{"compound": "V2FeGa(110)", "space_group": "Ama2, No. 40", "system": "7.5 Å slab", "method": "GGA-PBEsol", "calculated band gap [eV]": 0.00}
{"compound": "4H-SiC", "space_group": "P63mc", "method": "HSE", "lattice constant a [Å]": 3.073, "lattice constant c [Å]": 10.06, "density [g/cm³]": 3.239, "mean distance to the nearest neighbour [Å]": 1.881, "mean distance from Si to its 4 nearest neighbours [Å]": 1.883, "measured": "a = 3.08 Å (4H, may contain about 1 at% Al, X-ray diffraction), density 3.2 g/cm³ (4H)"}